4H-SiC (space group P63mc), O on C's site next to S on C's site, 4H polytype, charge +1, spin 1/2, on the hexagonal site of C and the hexagonal site of C, about C1 symmetry, nucleus: C with 4 Si at 1.88 to 1.89 Å, 4.73 Å from the atom with the most spin by HSE06 (remark: probably depends on the cell's size; sensitive to the k-mesh; rough, as it's sensitive to the k-mesh) -> isotropic ¹³C hyperfine coupling constant 36.6 MHz, b(¹³C) (where A∥ = a + 2b) 0.33 MHz
C (space group Fd-3m), Hg on C's site, charge -1, spin 1/2, about C3v symmetry, nucleus: C with 3 C at 1.48 to 1.51 Å and 1 Hg at 1.92 Å, 3.12 Å from the atom with the most spin, mean of 3 alike by HSE06 -> isotropic ¹³C hyperfine coupling constant 3.14 MHz, b(¹³C) (where A∥ = a + 2b) 6.02 MHz, spin density integrated over the atom's Voronoi cell 0.046 electrons, local s-channel spin population (PAW-sphere projection) 0.002 electrons, spin-up minus spin-down p occupation in the atom's PAW sphere 0.030 electrons